Within r2SCAN meta-GGA, Ra4SrH10 (space group R-3m) is found to have a number of electrons in occupied 1s states per H atom of 1.7 and a barycentre of the filled part of the H 1s band referenced to the valence band edge E_v of -1.60 eV.
Within r2SCAN meta-GGA, ZrPd9Al2 (space group P4/mmm) is found to have a compression modulus of 182 GPa.
Within r2SCAN+rVV10, Tl3BiPo (space group P2_1/m) is found to have a worst-axis resistivity scaling figure of merit ρ_0 × λ of 298 ×10⁻¹⁶ Ω m².
C2H7CuNO6P2 (space group P2_1/c) was studied in r2SCAN+rVV10, where its number of electrons in occupied 2p states per C atom equals 3.2, its barycentre of the filled part of the C 2p band referenced to the valence band edge E_v equals -5.35 eV, its number of electrons in occupied 3p states per P atom equals 1.3, its barycentre of the filled part of the P 3p band referenced to the valence band edge E_v equals -6.03 eV, its number of electrons in occupied 2p states per O atom equals 5.0 and its barycentre of the filled part of the O 2p band referenced to the valence band edge E_v equals -3.84 eV.
Within r2SCAN+rVV10, C17H17BrO4 (space group P-1) is found to have a number of electrons in occupied 4p states per Br atom of 5.0 and a barycentre of the filled part of the Br 4p band referenced to the valence band edge E_v of -2.37 eV.
Mo2CrIr5 (space group Amm2) was studied in r2SCAN meta-GGA, where its D(E_F) equals 0.63 per eV per atom.
NiAsO2 (space group P1) was studied in r2SCAN+U, where its elastic modulus c44 equals 49.4 GPa, its elastic modulus c55 equals 38.5 GPa, its elastic modulus c66 equals 27.8 GPa, its elastic modulus c14 equals -0.6 GPa, its elastic modulus c15 equals 23.7 GPa and its elastic modulus c16 equals -5.7 GPa.
Mg2MnO4 (space group Cmmm) was studied in r2SCAN+U shifted to the HSE06 gap, where its photon energy hν at the 1 per micron onset of direct absorption equals 4.41 eV, its calculated absorption onset energy minus bandgap equals 0.33 eV, its photon energy hν at the 10 per micron onset of direct absorption equals 4.51 eV, its α at 589 nm (direct transitions only) equals 0.00 per μm and its theoretical maximum power conversion efficiency of a 0.5 μm thick solar cell from direct absorption equals 0.0 %.